Simulation summary

Crystal & Symmetry & Theory & Remark & Calculated band gap [eV] \\
\hline
Sc$_{5}$CuS$_{8}$ & No. 216 & r²SCAN & - & 1.23 \\
MgNiO$_{2}$H$_{2}$Cl$_{2}$ & No. 156 & HSE & - & 4.50 \\
PaPmBa$_{2}$S$_{6}$ & No. 14 & HSE & 4f levels left out & 3.16 \\
Al$_{2}$NbTi & No. 123 & r²SCAN & - & 0.00 \\
double perovskite IrYSr$_{2}$O$_{6}$ & No. 225 & r²SCAN & - & 0.00 \\
MoCr$_{2}$O$_{8}$ & No. 8 & HSE & - & 2.71 \\
Zn$_{7}$AuBa$_{2}$ & No. 115 & r²SCAN & - & 0.00 \\
K3Ag2PdBr9 & P-3m1 & HSE & - & 0.00 \\